At the HSE level, Mn at an interstitial site (Mnᵢ) in magnesium aluminate spinel shows a dNN(Mn–O) at q = +4 of 1.89 Å, a dNN(Mn–O) at q = +3 of 1.89 Å, a dNN(Mn–O) at q = +2 of 1.89 Å, a dNN(Mn–O) at q = +1 of 1.91 Å and a dNN(Mn–O) at q = 0 of 1.78 Å.
According to LAK on r2SCAN geometries, an O atom (bonded to 2 Ga and 1 Zn; 2.86 Å from the defect) at interstitial H (charge +1; as a hydroxyl; nearest metals Ga at 2.4 Å, Zn at 2.4 Å, Ga at 3.0 Å, Zn at 3.1 Å and Zn at 3.5 Å) in gallium zinc oxide (amorphous, 1 Ga per 1 Zn) (remark: such values missed their lab check; a learned potential made the glass) has an electric quadrupole coupling constant C_Q of the O-17 nucleus of -3.79 MHz.
At the LAK on r2SCAN geometries level, an In atom (bonded to 5 O; to 6 O without the defect; 3.50 Å from the defect) at an O vacancy (charge +2; the missing O was bonded to 1 In and 2 Ga; nearest metals Ga at 2.1 Å, Ga at 2.4 Å, Ga at 2.8 Å, In at 3.2 Å and Ga at 3.4 Å) in indium gallium oxide (amorphous, 1 In per 2 Ga) (remark: such values missed their lab check, which had only other elements; a learned potential made the glass; includes a lasting rearrangement of the glass) shows an indium-115 quadrupolar coupling C_Q of 135 MHz.
According to PBEsol on r2SCAN geometries, Pt on Ti's site in amorphous Ti47N33O20 (mean over sites) (remark: not checked against measurements; a learned potential made the glass; other atoms move most in some hops; some hops don't start from their lowest state; only 1 site gave a value; sites were chosen for an easy hop of the host's atom) has an Em into a neighbouring V_Ti of 0.40 eV.